Computed values

As1 Ga3 In1 P3 in No. 1, neutral Inᵢ center, 32-atom cell, μi = μi(pure element); r²SCAN; defect formation energy 4.68 eV
Al1 Cd1 In1 O4 in No. 160, (112̄0)-oriented surface, thickness t = 5.0 Å; PBE+D3; electron affinity 4.56 eV
Al1 B2 N3 in No. 8, (010)-oriented surface, thickness t = 4.0 Å; HSE06@PBE; electron affinity 3.76 eV
Ge3 Si2 Sn1 in No. 156, neutral V(Sn) center (site 1 of 2), supercell size: 36 atoms; GGA-PBEsol; computed gap between filled and empty levels 0.000 eV
Nb1 O4 V1 in No. 44, (100)-oriented surface, thickness t = 4.0 Å; r2SCAN+rVV10; electron affinity 3.78 eV
Al2 C1 Ga2 O4 in No. 9; MACE-MPA-0 (machine-learned potential); transverse speed of sound in a polycrystal 3.609 km/s; elastic Debye temperature 506.3 K
Ni1 Si2 Ti1 in No. 47, Co(Ni) center, site fraction 1/8; AM05; density of states within about 0.4 eV of the Fermi level 0.528 states/eV per atom
orthorhombic PtSi in Pnma, As substituting for Si, 1 in 16; GGA-PBEsol; density of states within about 0.4 eV of the Fermi level 0.265 states/eV per atom
sylvite (potassium chloride), (001)-oriented surface, thickness t = 9.3 Å; PBE0@PBE; electron affinity 0.66 eV [experiment: KCl (Fm-3m): electron affinity 0.38 eV (single crystal, additively coloured crystal with K colloids, 300-450 C, assuming metal work function 2.2 eV, electronic conductivity temperature dependence)]
tetragonal LaOCl in P4/nmm; HSE06@PBE; computed band gap 6.39 eV
Cl1 Li4 N1 in No. 166, (112̄0)-oriented surface, thickness t = 7.2 Å; HSE06@PBE; computed smallest direct gap 2.491 eV
Cd1 In3 in No. 194, (0001)-oriented surface, thickness t = 13.5 Å; PBE+D3(BJ) (remark: doubtful); density of states at the Fermi level 0.469 states/eV per atom